DFT results

r2SCAN run on lithium manganese beryllium phosphide (Li3Mn2BeP3) in Cm finished: density = 2.72 g/cm³, energy above competing phases = 47 meV/atom, cohesive energy = 3.48 eV/atom
r2SCAN+U run on calcium manganese oxide (Ca4Mn3O7) in C2/m finished: density = 4.13 g/cm³, energy above competing phases = 20 meV/atom
r2SCAN run on LiNiO2 in C2/m finished: density = 4.87 g/cm³, energy above competing phases = 7 meV/atom, cohesive energy = 4.53 eV/atom [experiment: LiNiO2 (layered, R-3m): density 4.8 g/cm³ (theoretical (crystallographic) density)]
rev-vdW-DF2 run on Cs2Ta3I6Cl3 in R-3 finished: density = 5.07 g/cm³, energy above competing phases = 32 meV/atom